the gas-phase abstraction TaBr5 + GeH3 → TaBr4 + GeH3Br / PW6B95-D3(BJ)//ωB97X-D3(BJ) (remark: the same calculation in ωB97M-V missed its lab check on transition metals' reaction enthalpies; strong spin-orbit coupling is left out) / reaction enthalpy at 298 K: -75.2 kJ/mol
vapor-phase oxidative addition (OA) step RhCl(CO)2 + Cl2 → RhCl3(CO)2 / PBE0-D3(BJ)//ωB97X-D3(BJ) (remark: the same calculation in ωB97M-V missed its lab check on transition metals' reaction enthalpies) / reaction enthalpy at 298 K: -141.7 kJ/mol
metathesis reaction WH3Cl3 + AlH3 → WH4Cl2 + AlH2Cl in the gas phase / r2SCAN-D4//ωB97X-D3(BJ) (remark: not checked against measurements) / reaction enthalpy at 298 K: -52.0 kJ/mol
gas-phase ligand exchange ScCp2Cl + Si2H6 → ScHCp2 + SiH3SiH2Cl / PBE0-D3(BJ)//ωB97X-D3(BJ) (remark: not checked against measurements) / reaction enthalpy at 298 K: 131.3 kJ/mol